According to WC, ZrTaSiGe (space group Pmmm) (remark: doubtful: it includes the strain energy of another functional's geometry) has an energy of mixing from Zr2SiGe and Ta2SiGe in the Pmmm structure of 23.11 meV/atom.